Calculated properties

## Pd2Pt2GeSi3 (Pm)
GGA-PBEsol results
Pt–neighbour distance averaged over the 10 closest atoms: 2.672 Å
Pd–neighbour distance averaged over the 10 closest atoms: 2.675 Å

## PdPtGeSi (Pmn2₁)
GGA-PBEsol results
Pt–neighbour distance averaged over the 10 closest atoms: 2.697 Å